Calculated properties

With HSE06 on r2SCAN geometries, we obtain for the Shockley partial with its Burgers vector at 30° to the dislocation line in gallium arsenide (F-43m, no. 216) (Burgers vector 1/6⟨112⟩, line along ⟨110⟩, glide plane (111), core structure: glide set, with its core atoms paired along the line, dipole array with cores 19 Å apart) (remark: not checked against measurements) a line energy (core, elastic and stacking fault parts, mean of the As and Ga cores) of 0.394 eV/Å.
With rev-vdW-DF2//r2SCAN+rVV10, we obtain for the removal of one surface atom as SiCl2(g) on Cl-exchanged OH,H-co-terminated Si(100)-(2×1) (one OH and one H per dimer, every OH on the same side of the row) with 2.5 OH per nm² converted to Cl (1.18 nm² cell) (remark: not checked against measurements; an upper bound) a removal energy (at the easiest site found, with any ligands taken from the surface) of 5.04 eV.
Calculations on one Ir atom on free-standing single-layer 1T-PtSe2 with one Pt atom removed (where it lands from above, in a periodic sheet of 47 atoms) with HSE06+rVV10 on r2SCAN+rVV10 geometries yield a highest filled level relative to the vacuum (on the atom's side) of -5.51 eV and a lowest empty level relative to the vacuum (on the atom's side) of -4.49 eV.
With PBE0-D3(BJ), we obtain for the gas-phase reaction SeH(vinyl) → SeH + vinyl a Se-C distance to the leaving ligand in the reactant of 1.889 Å, a total Wiberg-Mayer bond order to the leaving ligand of 1.07, a relaxed force constant of the bond that breaks of 295 N/m, a Bader charge on the leaving ligand in the reactant of -0.16 e and an electronic dissociation energy to unrelaxed fragments of 343 kJ/mol.
Calculations on F-exchanged hydroxylated wurtzite ZnO(0001) (initially 5.6 bridging OH per nm², 0.9 OH per nm² converted to F) (1.08 nm² cell) with HSE06//r2SCAN+rVV10 (remark: the polar slab has an unscreened field) yield a highest occupied level of the slab's upper half (relative to vacuum) of -5.45 eV and a lowest unoccupied level of the slab's upper half (relative to vacuum) of -2.57 eV.
Calculations on a Ga atom (with a share of the trapped electrons; neighbours O at 1.83, 1.88 and 1.89 Å; nearest metal In at 2.57 Å; 2.67 Å from the defect) at an O vacancy holding one H (charge -1; as H on metal; the missing O was bonded to 2 Ga and 1 Zn; nearest metals Zn at 1.9 Å, Ga at 2.0 Å, Ga at 2.7 Å, Ga at 3.2 Å and In at 3.4 Å) in amorphous In-Ga-Zn oxide (In:Ga:Zn = 1:3:2) with r2SCAN (remark: a learned potential made the glass; metals trap two of the electrons, and in HSE06 such forms are almost never as stable as charge +1) yield a gain of s electrons in the atom's sphere (relative to the same atom without the defect) of 0.09.
Calculations on a free-standing (101) film of 6 cation layers cut from tetragonal (P42/nmc) Hf0.5Zr0.5O2 (indexed on a 3.6 × 3.6 × 5.2 Å cell, Hf and Zr in alternate planes, bare, doped with 1 Sr for Hf and 1 O vacancy per 45 Å² cell, dopants in the middle layers) with PBEsol on r2SCAN+rVV10 geometries (remark: not checked against measurements; the doped film is only metastable) yield a solution energy (taking up rock-salt SrO and giving off monoclinic HfO2) of 1.130 eV per Sr and a magnitude of the change on doping in the vacuum-level step of 0.12 eV.
With ωB97M-V//ωB97X-D3(BJ), we obtain for gaseous Ir(acac)(C2H4) (name: (acetylacetonato)(ethylene)iridium) a Ir 5d share of the orbital emptied by vertical ionization of 81 %, a Ir 6s share of the orbital emptied by vertical ionization of 13 % and a root-mean-square radius of the orbital emptied by vertical ionization of 1.3 Å.